Simulation summary

1. hydroxylated (101) surface of α-cristobalite SiO2, 4.9 OH nm⁻², all single silanols, reaction O-AlMeCl* + H2O + H2O → O-AlCl(OH)* + CH4 + H2O (co-reactant's ligand exchange; following O-H* + AlMe2Cl → O-AlMeCl* + CH4; the grafted Al is bonded to one O and one OH of the surface), in-plane supercell area 1.63 nm²: transition-state theory on RPBE//r2SCAN+rVV10 (remark: r2SCAN+rVV10 missed its lab check on barriers) log10 k_ads→TS (k in s⁻¹) at 100 °C -1.6, log10 k_ads→TS (k in s⁻¹) at 200 °C 1.2, log10 k_ads→TS (k in s⁻¹) at 300 °C 3.1, log10 k_ads→TS (k in s⁻¹) at 400 °C 4.4
2. silicon (100)-(2×1) with a single fluorine on each dimer atom, etch step (*Si)SiF3 + *Ge-F → *Si + *Ge + SiF4(g) (SiF4 leaving, with a neighbour's F; once the site has reacted with 2 F2; Ge in place of one of the site's Si neighbours), 1.18 nm² slab cell: transition-state theory on rev-vdW-DF2//r2SCAN+rVV10 (remark: r2SCAN+rVV10 missed its lab check on barriers) log10 of the barrier-crossing rate constant in s⁻¹ at 25 °C 2.2, log10 of the barrier-crossing rate constant in s⁻¹ at 250 °C 6.9, log10 of the barrier-crossing rate constant in s⁻¹ at 600 °C 9.4